Task: estimate the r²SCAN result for BaPdMoO$_6$ (P312) (T = 600 K).
Answer: phonon frequency at which cumulative κ$_{lat}$ reaches 50% of the total 54 cm^-1 and phonon frequency at which cumulative κ$_{lat}$ reaches 90% of the total 257 cm^-1